DFT results

We ran r2SCAN meta-GGA on amorphous Si74Al26 oxynitride with 8% N (remark: a learned potential made the glass) and found that its static dielectric constant is 4.776.